{"compound": "Gd–Si co-doped polar o-phase ZrO2 (Pca2_1) with Gd on 6.25% and Si on 3.12% of cation sites, compensated by vacancies on 1.56% of O sites", "system": "σ = 0, Zr29Gd2SiO63 SQS (one configuration), monodomain, direction 1 = longest axis, direction 3 = +P defined from the fluorite structure", "method": "DFT (r2SCAN)", "remark": "not checked against measurements; functionals disagree widely", "piezoelectric constant d33 [pm/V]": 0.0, "piezoelectric constant d33,f of a clamped film (along c) [pm/V]": -1.05}
{"compound": "Ca-Ta co-doped wurtzite AlN with 33.3% Ca and 16.7% Ta on the cation sites", "system": "zero pressure, one Al24Ca16Ta8N48 SQS, single-domain state", "method": "r2SCAN+rVV10", "remark": "this method missed its lab check; uncertain, as one strain is very soft; functionals disagree widely", "piezoelectric constant d33 [pm/V]": 29.4}
{"compound": "GaN (wurtzite)", "system": "stress-free, single domain", "method": "hybrid DFT (HSE06)", "remark": "not checked against measurements", "piezoelectric constant d33 [pm/V]": 2.6, "piezoelectric constant d31 [pm/V]": -1.3, "piezoelectric constant d15 [pm/V]": -2.9, "piezoelectric constant d33,f of a clamped film (along c) [pm/V]": 1.92}
{"compound": "Zn-Ti co-doped wurtzite GaN with 4.17% Zn and 4.17% Ti on the cation sites", "system": "zero pressure, one Ga44Zn2Ti2N48 SQS, single-domain state", "method": "DFT-PBEsol", "remark": "the same calculation in r2SCAN+rVV10 missed its lab check", "piezoelectric constant d33 [pm/V]": 3.0, "piezoelectric constant d31 [pm/V]": -1.5, "piezoelectric constant d15 [pm/V]": -3.1, "piezoelectric constant d33,f of a clamped film (along c) [pm/V]": 2.14}